Calculated properties

formula; symmetry; system; theory; remark; result
rhombohedral ZrSnCl6; R-3; -; DFT-PBEsol; -; "lowest optical phonon at the zone centre (negative if imaginary) 52.24 cm⁻¹; mean electronic relative permittivity 4.824; long-wavelength refractive index (mean over directions) 2.196"
monoclinic Zn2Hg2Se3Te; C2; -; DFT-PBEsol; without LO-TO splitting; highest zone-center phonon frequency 214 cm-1
In3GaAlP5; Cm; at 6 GPa; rev-vdW-DF2; -; volume 22 Å³/atom
tetragonal GaInLi2Te4; I-42m; -; DFT-r2SCAN; doubtful; mean electron effective mass 0.16 m_e
trigonal Cu3YSb2; P-3m1; -; DFT-HSE06; -; density of states within about 0.2 eV of the Fermi level 0.069 states/eV per atom
rhombohedral PbNa2Se2O8; R-3m; -; DFT-PBEsol; -; volume 14 Å³/atom
BaCd2Pb3S6; C2/m; -; DFT-r2SCAN; doubtful; hole mass (harmonic mean over directions) 0.549 m_e
BaPdPt2O6; Cmmm; on the lattice of SrPdPt2O6; DFT-r2SCAN; -; lowest optical phonon at the zone centre (negative if imaginary) 64.42 cm⁻¹
monoclinic LiO8; Cm; P = 1.5 GPa; BEEF-vdW; -; theoretical band gap 0.0 eV
orthorhombic RhMn2B2; Cmmm; +1.5% [010]/[001] shear strain; SevenNet-0 (machine-learned potential); -; lowest optical phonon at the zone centre (negative if imaginary) 74.65 cm⁻¹
AgAuCdGeTe4; I-4; -; DFT-PBEsol; -; formation energy -0.1 eV/atom
tetragonal Mg4Cl3FAt4; I-42m; -; r2SCAN+D3(BJ); without LO-TO splitting; highest zone-center phonon frequency 329 cm-1
monoclinic PtNb2Ta2; Cm; uniaxially strained by +2.4% along [010]; HISS; -; "density of states within about 0.2 eV of the Fermi level 0.570 states/eV per atom; energy relative to the unstrained cell 5.012 meV/atom; uniaxial stress, positive in tension 4.135 GPa"
tetragonal ZnLu2La; P4mm; -; PET-OMat-S (machine-learned potential); -; "elastic constant C44 31.13 GPa; Poisson's ratio (Hill average) 0.277; longitudinal speed of sound in a polycrystal 3.005 km/s; transverse speed of sound in a polycrystal 1.669 km/s; elastic Debye temperature 182.4 K"
orthorhombic MoW2VSi8; Pmmm; -; DFT-PBEsol; without LO-TO splitting; highest zone-center phonon frequency 458 cm-1
Ga2AlBSb4; P3m1; -; DFT-PBEsol; -; volume 26 Å³/atom